Compound	Case	Theory	Remark	Isotropic ⁶⁹Ga hyperfine coupling a [MHz]	Axial ⁶⁹Ga hyperfine coupling b (A∥ = a + 2b) [MHz]
hexagonal gallium nitride	Zn-Zn pair (ZnGa–ZnGa), charge -1, spin 1/2, about Cs symmetry, nucleus: Ga with 4 N at 1.92 to 1.95 Å, 1.92 Å from the atom with the most spin	DFT-HSE06	the isotropic part lacks core polarization	-86.2	-1.55